DFT results

## BiCu3O6 (space group Cmmm)
DFT-r2SCAN results
bulk modulus: 164 GPa

## ReCoB (space group Pnma)
DFT-r2SCAN results
states at the Fermi level per eV per atom of its element (Re 5d): 0.89
states at the Fermi level per eV per atom of its element (Co 3d): 0.83
states at the Fermi level per eV per atom of its element (B 2p): 0.086

## LaMgCuIn (space group F-43m)
DFT-r2SCAN results
states at the Fermi level per eV per atom of its element (La 5d): 0.66
states at the Fermi level per eV per atom of its element (La 4f): 0.10
states at the Fermi level per eV per atom of its element (Cu 3d): 0.077
states at the Fermi level per eV per atom of its element (In 5s): 0.017
states at the Fermi level per eV per atom of its element (In 5p): 0.46

## Ti3CO2 (space group Fddd)
DFT-r2SCAN results
shear modulus: 133 GPa
Young's modulus: 334 GPa
Poisson ratio: 0.26
density: 5.23 g/cm³
hydrostatic bulk modulus: 230 GPa
universal anisotropy index: 0.06

## MnFe3B4 (space group Pm)
DFT-r2SCAN results
elastic constant (C44): 197 GPa
elastic constant (C55): 157 GPa
elastic constant (C66): 184 GPa
elastic constant (C15): -5.5 GPa
elastic constant (C25): -0.1 GPa
elastic constant (C35): 3.3 GPa

## YRuAsO (space group P4/nmm)
DFT-r2SCAN results
electrons per atom (filled shells, As 4p): 3.5
band centre from the Fermi level (filled shells, As 4p): -4.05 eV
electrons per atom (filled shells, O 2p): 4.9
band centre from the Fermi level (filled shells, O 2p): -4.51 eV

## Li4FeWTe2O12 (space group P1)
r2SCAN+U results
calculated band gap with spin-orbit coupling: 1.05 eV

## Ag3PS3 (space group C2/c)
DFT-r2SCAN results
nearest neighbours (P–S): 2.10 Å
nearest neighbours (Ag–P): 2.45 Å
nearest neighbours (Ag–S): 2.48 Å